Simulation summary

Q: What does r2SCAN give for Sc2O2S (P-3m1)?
A: The length of lattice vector a is 3.541 Å, the lattice constant c is 6.268 Å, the mass per unit volume is 3.757 g cm⁻³, the mean nearest-neighbour (NN) spacing is 2.233 Å, the distance from scandium to the closest atom in its first coordination shell is 2.112 Å and the largest Sc–ligand distance in the first coordination shell is 2.154 Å.

Task: estimate the DD-RSH-CAM result for delafossite copper aluminum oxide (R-3m, #166) ((11-20) biaxial strain, ε_∥ = -3%, ε_⊥ = 0).
Answer: computed VBM–CBM gap 4.6 eV

Task: estimate the MACE-MPA-0 (machine-learned potential) result for SrLaAgGe (F-43m) (remark: without LO-TO splitting).
Answer: highest phonon wavenumber at q = 0 (without LO–TO splitting) 125 cm⁻¹

Task: estimate the LDA result for rhombohedral MgAl2SnO6 (R3, #146) (under biaxial strain of +0.5% in the (0001) plane).
Answer: strain-induced change in total energy 0.704 meV atom⁻¹ and average in-plane normal stress (+ tensile, − compressive) 2.360 GPa

Q: What does SevenNet-0 (machine-learned potential) give for L11 PdAg (R-3m)?
A: The volume per atom is 17 Å3/atom.

Task: estimate the r2SCAN result for triclinic TlTeS (P1, #1) (remark: without LO-TO splitting).
Answer: highest phonon wavenumber at q = 0 (without LO–TO splitting) 330 cm⁻¹

Q: What does r2SCAN give for La2ZnSi (Amm2)?
A: The volume per atom is 27 Å3/atom.

Task: estimate the HSE06 result for ZrVAg (P4/nmm) (at 2.5 GPa).
Answer: average DOS within approximately ±0.2 eV of the Fermi level 0.610 states/eV per atom

Task: estimate the PBEsol result for monoclinic Pb2CrSbO6 (C2/m, #12) (remark: without LO-TO splitting).
Answer: highest phonon wavenumber at q = 0 (without LO–TO splitting) 684 cm⁻¹

Task: estimate the PBEsol result for Cd2SnSiAs4 (I-4).
Answer: formation energy -0.1 eV/atom

Q: What does LDA give for trigonal Sb3Al3N2As4 (P3m1, #156)?
A: The volume per atom is 22 Å3/atom.

Task: estimate the PBEsol result for monoclinic In10PN (P2/m, #10) (remark: doubtful: the cells may differ in a second way, such as a distortion that only some of them made, so their differences needn't come from the stated change).
Answer: lowest zone-center optical phonon frequency (negative if imaginary) 19.67 cm⁻¹